Within r²SCAN, monoclinic MgScAlO4 (P21/m) is found to have a mean atomic volume of 11 Å3/atom.
ScBe2P2 (P-3m1) was studied in r2SCAN, for the best-conducting or the mean polarisation, where its threshold energy for interband transitions to give ε″ = 1 (most conductive or averaged polarisation) equals 0.50 eV and its lowest plasmon resonance energy (max-conductivity or avg. polarization) equals 18.78 eV.
Within r²SCAN, hexagonal CsZnSb (P63/mmc) is found to have a clamped-ion permittivity ε_∞ computed with the r2SCAN functional of 9.30.
Within r2SCAN+rVV10, beta-lithium orthotantalate is found to have a density of 6.00 g/cm^3, a signed distance to the hull of all other phases (positive above) of -29 meV per atom and a cohesive energy E_c of 5.82 eV per atom.
Within r²SCAN, cubic CsSrF3 (cesium strontium fluoride) (Pm-3m) is found to have a density of 4.26 g/cm^3, a signed distance to the hull of all other phases (positive above) of 18 meV per atom and a cohesive energy E_c of 4.69 eV per atom.
rhombohedral yttrium oxychloride was studied in r²SCAN, where its separation ΔE between the top valence band and the next lower band at the hole band edge equals 0.49 eV, its closest approach in energy of the next band to the lowest conduction band in the vicinity of the CBM equals 1.41 eV, its minimum splitting between the top two valence bands near the VBM equals 0.39 eV, its larger of the average electron and hole effective masses in r2SCAN equals 2.38 mₑ and its electron–hole mass asymmetry at the r²SCAN level (larger mean mass divided by smaller) equals 1.82.
monoclinic TlBSe3 (Cc) was studied in r2SCAN+rVV10, where its net magnetization equals 0.0 μB/atom.
tetragonal LiPd4InGe (P4/mmm) was studied in phonons alone in r2SCAN, at 300 K, where its r2SCAN electron mean free path at 300 K equals 24.6 nm.
Within r2SCAN+rVV10, rhombohedral Zr2PCl2 (R-3m) is found to have a density of 4.42 g/cm^3, a signed distance to the hull of all other phases (positive above) of 8 meV per atom, a cohesive energy E_c of 5.47 eV per atom and an electronic DOS g(E_F) of 0.27 per eV per atom.
tetragonal CaWO4 (calcium tungsten oxide) (I41/amd) was studied in r2SCAN+rVV10, where its formation energy per atom equals -2.8 eV per atom. As measured, CaWO4 (I41/a) has a formation enthalpy of -1623 kJ/mol, or -2.8035 eV/atom (298 K).
Within HSE, NaOCN (R3m) is found to have a calculated electronic band gap of 6.0 eV.
monoclinic CsInGeTe4 (P2) was studied in r2SCAN+rVV10, where its net magnetization equals 0.0 μB/atom.